DFT results

According to transition-state theory on HSE06-D3(BJ)//r2SCAN+rVV10, the ligand transfer F* + HBr → Br* + HF, which hands Br to a top Ca atom (originally bonded to 7 F) on CaF2(111) surface (1.52 nm² cell) (remark: r2SCAN+rVV10 missed its lab check on barriers; a barrierless path may exist; a higher saddle may lie on the way; the products lie above the transition state; the saddle covers only a later part of the step) has a log10 of the rate constant for crossing the barrier from the initial state, in s⁻¹, at 150 °C of 11.3, a log10 of the rate constant for crossing the barrier from the initial state, in s⁻¹, at 250 °C of 11.5 and a log10 of the rate constant for crossing the barrier from the initial state, in s⁻¹, at 350 °C of 11.7. At the transition-state theory on r2SCAN+rVV10 level, the reaction Cl* + H* → HCl(g) (recombinative desorption) at neighbouring atoms of two dimers in one row (Ge-Cl and Ge-H) on otherwise clean Si0.5Ge0.5(001)-2×1 with its in-plane lattice constant fixed to that of Si (strain −2.0%) (2.36 nm² cell) (remark: this method missed its lab check on barriers; one random arrangement of the alloy; the products lie above the transition state; the saddle may be that of another motion) shows a log10 of the rate constant in s⁻¹ at 400 °C of 3.8, a log10 of the rate constant in s⁻¹ at 600 °C of 6.3, a log10 of the rate constant in s⁻¹ at 800 °C of 7.8 and a log10 of the rate constant in s⁻¹ at 1000 °C of 8.8. According to transition-state theory on rev-vdW-DF2//r2SCAN+rVV10, the reaction SiH3CH3(g) → SiH2CH3* + H* (dissociative adsorption; SiH2CH3 goes to the C atom and H to the Si atom) at the two atoms of one dimer (bare Si and bare C) on unpassivated, adsorbate-free Si(001) surface, 2×1 (2.36 nm² cell) (remark: r2SCAN+rVV10 missed its lab check on barriers) has a log10 of the surface reaction rate constant in s⁻¹, starting from the adsorbed state, at 800 °C of 11.2 and a log10 of the surface reaction rate constant in s⁻¹, starting from the adsorbed state, at 1000 °C of 11.3. At the transition-state theory on rev-vdW-DF2//r2SCAN+rVV10 level, the reaction Si3H8(g) + H* → Si2H5* + SiH4(g) (exchange with a surface group; the molecule's Si atom gives one of its own H atoms to the leaving group, and takes the surface's) at a surface Si atom that is rebonded to a step on stepped H-covered Si(001)-(2×1) with SB steps of the rebonded type (4.73 nm² cell) (remark: not checked against measurements) shows a log10 of the surface reaction rate constant in s⁻¹, starting from the adsorbed state, at 800 °C of 4.7 and a log10 of the surface reaction rate constant in s⁻¹, starting from the adsorbed state, at 1000 °C of 5.9. At the transition-state theory on RPBE//r2SCAN+rVV10 level, the reaction S (adatom) + Si (top layer) → S (top layer) + Si (adatom) (an adatom's exchange into the top layer) on clean Si(001)-(2×1) under −1.5% biaxial strain (2.29 nm² cell) (remark: not checked against measurements; a bare dimer is flat rather than buckled in some state) shows a log10 of the rate constant in s⁻¹ at 400 °C of 2.1, a log10 of the rate constant in s⁻¹ at 600 °C of 4.6, a log10 of the rate constant in s⁻¹ at 800 °C of 6.2 and a log10 of the rate constant in s⁻¹ at 1000 °C of 7.3. At the transition-state theory on RPBE//r2SCAN+rVV10 level, the reaction N-H* + N-AlMe2* → (N)2AlMe* + CH4 (later ligand exchange; following N-H* + AlMe3 → N-AlMe2* + CH4; the grafted Al is bonded to one N and one NH2 of the surface) on AlN(10-10), outermost Al atoms each bonded to one NH2, outermost N atoms each bonded to one H (0.93 nm² cell) (remark: r2SCAN+rVV10 missed its lab check on barriers; a higher saddle may lie on the way; a lower path may exist) shows a log10 of the rate constant in s⁻¹ at 100 °C of -5.8, a log10 of the rate constant in s⁻¹ at 200 °C of -1.9, a log10 of the rate constant in s⁻¹ at 300 °C of 0.7 and a log10 of the rate constant in s⁻¹ at 400 °C of 2.6. At the transition-state theory on r2SCAN+rVV10 level, the ligand transfer F* + SiCl2(CH3)2 → Cl* + SiFCl(CH3)2, which hands Cl to a top Ga atom (originally bonded to 5 F) on GaF3(01-12) (5-fold-coordinated site) (2.01 nm² cell) (remark: this method missed its lab check on barriers) shows a log10 of the surface reaction rate constant in s⁻¹ at 150 °C, from the adsorbed state of 7.0, a log10 of the surface reaction rate constant in s⁻¹ at 250 °C, from the adsorbed state of 8.0 and a log10 of the surface reaction rate constant in s⁻¹ at 350 °C, from the adsorbed state of 8.7. According to transition-state theory on r2SCAN+rVV10, the reaction O-AlMe2* + O3 → O-AlMe(CH2-OOOH)* (oxidant's insertion; following O-H* + AlMe3 → O-AlMe2* + CH4; the grafted Al is bonded to one O and one OH of the surface) on hydroxylated α-Al2O3(0001) surface (15.3 bridging OH nm⁻²) (1.37 nm² cell) (remark: not checked against measurements; a higher saddle may lie on the way; an electron probably moves on adsorption; its electronic state is in doubt; one determinant describes ozone poorly; the surface has already gained unpaired spins) has a log10 of the surface reaction rate constant in s⁻¹, starting from the adsorbed state, at 100 °C of 1.3, a log10 of the surface reaction rate constant in s⁻¹, starting from the adsorbed state, at 200 °C of 3.7, a log10 of the surface reaction rate constant in s⁻¹, starting from the adsorbed state, at 300 °C of 5.2 and a log10 of the surface reaction rate constant in s⁻¹, starting from the adsorbed state, at 400 °C of 6.3. According to transition-state theory on ωB97M-V//r2SCAN+rVV10 with a CCSD(T) cluster correction, the reaction O-SiH2(NEt2)* → O-SiH3* + EtN=CHMe (β-hydride elimination; following O-H* + SiH2(NEt2)2 → O-SiH2(NEt2)* + HNEt2; the grafted Si is bonded to one O of the surface) on alpha-cristobalite SiO2 (101) surface, single silanol coverage 4.9 /nm² (1.63 nm² cell) (remark: not checked against measurements; a lower path may exist) has a log10 of the rate constant in s⁻¹ at 100 °C of -26.2, a log10 of the rate constant in s⁻¹ at 200 °C of -18.0, a log10 of the rate constant in s⁻¹ at 300 °C of -12.6 and a log10 of the rate constant in s⁻¹ at 400 °C of -8.9. At the transition-state theory on ωB97M-V//r2SCAN+rVV10 level, the reaction N-H* + N-SiH3* → (N)2SiH2* + H2 (later ligand exchange; following N-H* + SiH3(NiPr2) → N-SiH3* + HNiPr2; the grafted Si is bonded to one NH of the surface) on β-Si3N4(0001) surface with 6.0 NH2/nm² and 6.0 NH/nm² (1.50 nm² cell) (remark: r2SCAN+rVV10 missed its lab check on barriers) shows a log10 of the rate constant in s⁻¹ at 100 °C of -19.0, a log10 of the rate constant in s⁻¹ at 200 °C of -12.6, a log10 of the rate constant in s⁻¹ at 300 °C of -8.4 and a log10 of the rate constant in s⁻¹ at 400 °C of -5.5. At the transition-state theory on HSE06-D3(BJ)//r2SCAN+rVV10 level, the reaction NH2* + H* → NH3(g) (recombinative desorption) at two neighbouring top atoms (B-NH2 and Ga-H) on otherwise H-covered GaN(0001) (H on three top atoms in four, 1.05 nm² cell) (remark: r2SCAN+rVV10 missed its lab check on barriers; the products lie above the transition state; the reference surface relaxed to a lower form) shows a log10 of the rate constant in s⁻¹ at 700 °C of 5.3, a log10 of the rate constant in s⁻¹ at 900 °C of 6.6 and a log10 of the rate constant in s⁻¹ at 1100 °C of 7.5. According to transition-state theory on RPBE//r2SCAN+rVV10, the ligand transfer O* + COF2 → O-COF* + F*, which hands F to a top Zn atom (originally bonded to 3 O) on bare wurtzite ZnO(10-10) (1.34 nm² cell) (remark: not checked against measurements) has a log10 of the surface reaction rate constant in s⁻¹ at 150 °C, from the adsorbed state of 10.2, a log10 of the surface reaction rate constant in s⁻¹ at 250 °C, from the adsorbed state of 10.6 and a log10 of the surface reaction rate constant in s⁻¹ at 350 °C, from the adsorbed state of 10.9. According to transition-state theory on rev-vdW-DF2//r2SCAN+rVV10, the reaction O-H* + HfI4 → O-HfI3* + HI (first ligand exchange) on hydroxylated HfO2 (monoclinic) (-111), 2.3 terminal + 2.3 bridging OH/nm^2 (1.31 nm² cell) (remark: r2SCAN+rVV10 missed its lab check on barriers; a higher saddle may lie on the way; a lower path may exist; other bonds change too; the products lie above the transition state) has a log10 of the surface reaction rate constant in s⁻¹, starting from the adsorbed state, at 100 °C of 1.8, a log10 of the surface reaction rate constant in s⁻¹, starting from the adsorbed state, at 200 °C of 4.1, a log10 of the surface reaction rate constant in s⁻¹, starting from the adsorbed state, at 300 °C of 5.7 and a log10 of the surface reaction rate constant in s⁻¹, starting from the adsorbed state, at 400 °C of 6.8. According to transition-state theory on HSE06-D3(BJ)//r2SCAN+rVV10, the reaction O-H* + SiH3(NiPr2) → O-SiH3* + HNiPr2 (first ligand exchange) on Ge(100)-(2×1), with one OH and one H on each dimer, and every OH on the same side of the row (1.28 nm² cell) (remark: r2SCAN+rVV10 missed its lab check on barriers; a higher saddle may lie on the way) has a log10 of the surface reaction rate constant in s⁻¹, starting from the adsorbed state, at 100 °C of 4.8, a log10 of the surface reaction rate constant in s⁻¹, starting from the adsorbed state, at 200 °C of 6.3, a log10 of the surface reaction rate constant in s⁻¹, starting from the adsorbed state, at 300 °C of 7.3 and a log10 of the surface reaction rate constant in s⁻¹, starting from the adsorbed state, at 400 °C of 8.0. According to transition-state theory on r2SCAN+rVV10, the reaction Cl* + H* → HCl(g) (recombinative desorption) at neighbouring atoms of two dimers in one row (Si-Cl and Si-H) on otherwise clean Si0.25Ge0.75(001)-2×1 with its in-plane lattice constant fixed to that of Si (strain −3.0%) (2.36 nm² cell) (remark: this method missed its lab check on barriers; a state with two lone dangling bonds may have a lower, spin-polarized form; one random arrangement of the alloy; the products lie above the transition state; the saddle may be that of another motion) has a log10 of the rate constant in s⁻¹ at 300 °C of -5.9, a log10 of the rate constant in s⁻¹ at 400 °C of -2.9 and a log10 of the rate constant in s⁻¹ at 500 °C of -0.6. At the transition-state theory on ωB97M-V//r2SCAN+rVV10 level, the reaction HfCl3* → HfCl2* + Cl* (further dissociation; following HfCl4 → HfCl3* + Cl*; the grafted Hf is bonded to two O of the surface) on bare monoclinic ZrO2(-111) (1.33 nm² cell) (remark: not checked against measurements) shows a log10 of the rate constant in s⁻¹ at 100 °C of 2.3, a log10 of the rate constant in s⁻¹ at 200 °C of 4.5, a log10 of the rate constant in s⁻¹ at 300 °C of 5.9 and a log10 of the rate constant in s⁻¹ at 400 °C of 6.9.